DFT results

At the PBEsol level, MnWC2 (Amm2) shows a density of states within about 0.2 eV of the Fermi energy of 0.439 states/eV per atom and an average v_F of 3.939 10⁵ m/s.
At the PBE level, an isolated sheet of HfTe2 (hafnium ditelluride) (remark: doubtful) shows a density of states within about 0.2 eV of the Fermi energy of 0.294 states/eV per atom.
According to r²SCAN, Bi2RuVO6 (P4/mmm) (at 4 GPa) (remark: doubtful) has a density of states within about 0.2 eV of the Fermi energy of 0.490 states/eV per atom, a spin polarisation of the electronic states near the Fermi level of 81.70 % and a largest atomic spin magnetic moment of 1.137 μ_B.
According to r²SCAN, Hf2W2C3 (R-3m) has a density of states within about 0.2 eV of the Fermi energy of 0.494 states/eV per atom.
According to LDA, SnSi3C2Ge2 (P3m1) has a density of states within about 0.2 eV of the Fermi energy of 0.093 states/eV per atom.
At the PBEsol+SOC level, D022 vanadium trialuminide shows a density of states within about 0.2 eV of the Fermi energy of 0.205 states/eV per atom and an average v_F of 2.142 10⁵ m/s.
According to PBE, SrAl2Si2 (P-3m1) (+2% uniaxial strain along [0001], other dimensions held) has a density of states within about 0.2 eV of the Fermi energy of 0.120 states/eV per atom, an energy relative to the unstrained structure of 2.648 meV/atom and a σ_uniaxial (tensile > 0) of 1.946 GPa.
At the PBE level, WMoN2 (Pmm2) shows a density of states within about 0.2 eV of the Fermi energy of 0.533 states/eV per atom and an average v_F of 5.353 10⁵ m/s.
According to r²SCAN, an isolated sheet of InSbTe3 (in-plane ε_xx = ε_yy = +1.5%) (remark: doubtful) has a density of states within about 0.2 eV of the Fermi energy of 0.068 states/eV per atom.
At the r²SCAN level, SnSi2 (I4/mmm) (at 3 GPa) shows a density of states within about 0.2 eV of the Fermi energy of 0.422 states/eV per atom and an average v_F of 13.57 10⁵ m/s.
According to PBE, TiSe2 (titanium diselenide) (P-3m1) (using the HfSe2 cell parameters) (remark: doubtful) has a density of states within about 0.2 eV of the Fermi energy of 0.245 states/eV per atom.
According to PBEsol, Ti2GaAl (Cmmm) (+1.5% biaxial strain parallel to (100), zero out-of-plane strain) has a density of states within about 0.2 eV of the Fermi energy of 0.848 states/eV per atom, an average v_F of 3.224 10⁵ m/s, an energy relative to the unstrained structure of 5.077 meV/atom and a mean in-plane stress σ_∥ (positive = tensile) of 4.159 GPa.
According to PBEsol, LiHfZr2 (Pmm2) (at 3 GPa) has a density of states within about 0.2 eV of the Fermi energy of 1.162 states/eV per atom.
According to revTPSS, VMoN2 (P-3m1) (-2.4% biaxial strain in the (0001) plane) has a density of states within about 0.2 eV of the Fermi energy of 0.453 states/eV per atom and an average v_F of 5.180 10⁵ m/s.
At the r²SCAN level, HfPtSe2Te2 (P2/m) shows a density of states within about 0.2 eV of the Fermi energy of 0.177 states/eV per atom.
According to PBEsol, CoPdSi2 (P21) (+3% uniaxial strain along [010], other dimensions held) has a density of states within about 0.2 eV of the Fermi energy of 0.437 states/eV per atom, an energy relative to the unstrained structure of 8.642 meV/atom and a σ_uniaxial (tensile > 0) of 7.232 GPa.
According to PBEsol, Ag3Cu3Bi2 (Pmm2) (using the Ag3Cu3Sn2 cell parameters) has a density of states within about 0.2 eV of the Fermi energy of 0.274 states/eV per atom.
At the r²SCAN+rVV10 level, HfTi3CN (Amm2) shows a density of states within about 0.2 eV of the Fermi energy of 0.497 states/eV per atom.
According to PBEsol, Nb4C3N (Pm-3m) has a density of states within about 0.2 eV of the Fermi energy of 0.371 states/eV per atom.
At the PBEsol level, HfMo3N4 (C2/m) (uniaxial [100] strain of +2.4%) shows a density of states within about 0.2 eV of the Fermi energy of 0.407 states/eV per atom, an energy relative to the unstrained structure of 11.16 meV/atom and a σ_uniaxial (tensile > 0) of 14.30 GPa.
According to PBE, CuC2N2S2 (P-1) has a density of states within about 0.2 eV of the Fermi energy of 0.238 states/eV per atom.
According to PBE, CaF2-type platinum dialuminide has a density of states within about 0.2 eV of the Fermi energy of 0.391 states/eV per atom, an average v_F of 9.931 10⁵ m/s, a G_VRH of 40.71 GPa, a Young's modulus E in the Hill approximation of 110.6 GPa, a c11 of 175.2 GPa and a c12 of 107.2 GPa.
At the LDA level, Ba2BiNbO6 (P4/mmm) shows a density of states within about 0.2 eV of the Fermi energy of 0.108 states/eV per atom.
According to rSCAN, Ti2HfMoC4 (C2/m) (uniaxial [010] strain of -1.2%) has a density of states within about 0.2 eV of the Fermi energy of 0.322 states/eV per atom.